{"compound": "TiMo2S4Te2", "space_group": "P3m1, #156", "method": "rev-vdW-DF2", "E_f [eV/atom]": -0.82}
{"compound": "NiAu4", "space_group": "I4/mmm, #139", "method": "vdW-DF-cx", "E_f [eV/atom]": 0.04}
{"compound": "AlAs", "space_group": "Cmcm", "expt.": "AlAs (F-43m): formation enthalpy = -27.8 kcal/mol (298 K)", "method": "vdW-DF2", "remark": "doubtful", "E_f [eV/atom]": -0.22}
{"compound": "Mg3Y2CuAu", "space_group": "C2", "system": "C2 order", "method": "r2SCAN", "E_f [eV/atom]": -0.35}
{"compound": "Pt6InAl", "space_group": "P4/mmm", "method": "r2SCAN", "E_f [eV/atom]": -0.58}
{"compound": "ZrPtNi3Pd", "space_group": "Cm, #8", "system": "Cm ordering, 33% unlike pairs", "method": "HSE06", "remark": "doubtful: it includes the strain energy of another functional's geometry", "E_f [eV/atom]": -0.45}
{"compound": "BaGaSiF", "space_group": "P4/nmm, #129", "method": "LDA", "E_f [eV/atom]": -1.80}
{"compound": "Ti3NbSe8", "space_group": "P-3m1, #164", "method": "HSE06", "remark": "doubtful: it includes the strain energy of another functional's geometry", "E_f [eV/atom]": -1.18}
{"compound": "Sr2TaZrO6", "space_group": "R-3", "method": "OFR2", "E_f [eV/atom]": -3.19}
{"compound": "Zr3PtGa5", "space_group": "P-62m, #189", "method": "AM05", "remark": "doubtful: it includes the strain energy of another functional's geometry", "E_f [eV/atom]": -0.72}
{"compound": "Sr3CaZn4O8", "space_group": "Pm", "method": "PBEsol", "E_f [eV/atom]": -2.19}
{"compound": "IrPtCuAl3", "space_group": "Pmm2, #25", "method": "BEEF-vdW", "E_f [eV/atom]": -0.17}
{"compound": "TiCoPtAl", "space_group": "P4_222, #93", "method": "PBEsol", "E_f [eV/atom]": -0.69}
{"compound": "BeHgCdS3", "space_group": "Imm2, #44", "method": "MACE-MPA-0 (machine-learned potential)", "E_f [eV/atom]": -0.52}
{"compound": "Mg5Zn2Se3Te4", "space_group": "R3m, #160", "method": "PBEsol", "E_f [eV/atom]": -0.85}
{"compound": "GaCu2Ag", "space_group": "P4/mmm, #123", "method": "RPA@r2SCAN", "remark": "doubtful: it includes the strain energy of another functional's geometry", "E_f [eV/atom]": -0.02}
{"compound": "In5AlSb6", "space_group": "Pm, #6", "method": "LDA", "remark": "doubtful: it includes the strain energy of another functional's geometry", "E_f [eV/atom]": -0.09}
{"compound": "Co4NiPt3", "space_group": "Cm, #8", "method": "PBEsol", "E_f [eV/atom]": -0.02}
{"compound": "Cu2MnSnS4", "space_group": "Aem2, #39", "method": "SevenNet-l3i5 (machine-learned potential)", "E_f [eV/atom]": -0.37}
{"compound": "TiPt2S2Se4", "space_group": "P-3m1", "method": "vdW-DF3-opt2", "remark": "doubtful: it includes the strain energy of another functional's geometry", "E_f [eV/atom]": -0.70}
{"compound": "KB2AsO6", "space_group": "R-3, #148", "method": "r2SCAN", "E_f [eV/atom]": -2.12}
{"compound": "BaAg2AlSe4", "space_group": "I-42m, #121", "method": "rMS-RPBEl", "remark": "doubtful: it includes the strain energy of another functional's geometry", "E_f [eV/atom]": -0.83}
{"compound": "MgAuBi", "space_group": "P6_3/mmc, #194", "method": "SCAN", "E_f [eV/atom]": -0.12}
{"compound": "Ta3Ni2", "space_group": "I4/mmm, #139", "method": "MACE-MPA-0 (machine-learned potential)", "E_f [eV/atom]": -0.20}